DFT results

Au2NiZn [Fm-3m, no. 225] / HSE06 / lowest Γ-point phonon frequency excluding acoustic modes (imaginary reported as negative) 97.63 1/cm
K2Li2SeTe [P4mm, no. 99], uniaxial ε_[110] = +2.4%, ε⊥ = 0 / HSE06 / calculated smallest valence-to-conduction band gap at the same k-point 3.163 eV / strain energy Es 2.154 meV atom⁻¹ / stress along the uniaxial loading direction (positive for tension) 1.024 GPa
AsIrTe [Pmn21, no. 31] / optB86b-vdW / modulus of rigidity (Hill average) 76.58 GPa / polycrystalline Young's modulus (Hill) 193.5 GPa / ν (Hill average) 0.264 / vL (polycrystal) 4.778 km s⁻¹ / shear sound speed (polycrystalline) 2.707 km s⁻¹ / elastic Debye temperature θD 325.3 K
AlB2 [P6/mmm], +1.2% uniaxial strain along [11-20] / r²SCAN / lowest Γ-point phonon frequency excluding acoustic modes (imaginary reported as negative) 285.9 1/cm
AgInSc2 [Pmmm, no. 47] / MS2 / calculated Eg 0.00 eV
Cl4Na2Zn [Cmmm, no. 65] / PET-OMat-S (machine-learned potential) / mean atomic volume 24.8 Å³/atom
BrLaO4Sb2 [P4/mmm, no. 123] / PBEsol / elastic Debye temperature θD 310.0 K
Ba2BiO6Ta [C2/m, no. 12], [001] axis strained uniaxially by -1% / r²SCAN / strain energy Es 0.835 meV atom⁻¹ / stress along the uniaxial loading direction (positive for tension) -1.690 GPa